Calculated properties

crystal; space group; method; result
La6In2Sb; P-62m, #189; r²SCAN; "absolute value of the spin moment μ_S at the La site (SOC included) 0.38 μB; total spin magnetic moment with spin-orbit coupling 5.03 μB per formula unit"
V2PTe2; R-3m, #166; r²SCAN+rVV10; absolute value of the spin moment μ_S at the V site (SOC included) 1.35 μB